Formula & Case & Functional & Remark & Nuclear stopping cross section (at 106 eV) [eV Å²] & Nuclear stopping cross section (at 318 eV) [eV Å²] & Nuclear stopping cross section (at 1060 eV) [eV Å²] & Nuclear stopping cross section (at 3179 eV) [eV Å²] \\
\hline
neutral B atom interacting with a neutral Ta atom in vacuum & projectile: B, target: Ta at rest, energy: lab frame, scattering: classical, potential: repulsive part, state: lowest found & scalar-relativistic r²SCAN & not checked against measurements & 28.0 & 49.3 & 79.3 & 109 \\